Calculated properties

[DD-RSH-CAM] cubic ordered Mg0.25Zn0.75Se (space group P-43m, no. 215), point defect Co(Zn), ordered phase of the alloy (remark: this method missed its lab check): stable dopant charge state q (the only one) = 0.00 e
[r2SCAN with HSE06 band edges] cubic scandium(III) oxide, point defect Er(Sc), Wyckoff 24d, CN = 6 (O), d_avg = 2.12 Å: stable dopant charge state q (the only one) = 0.00 e
[DD-RSH-CAM] argutite (germanium oxide), point defect Hf(Ge) (remark: a further charge may be stable): stable dopant charge state q (the only one) = 0.00 e
[DD-RSH-CAM] 3R-molybdenum(IV) sulfide, point defect Pt(i) (remark: a lower state may be missing; a further charge may be stable; this method missed its lab check): stable dopant charge state q (the only one) = 0.00 e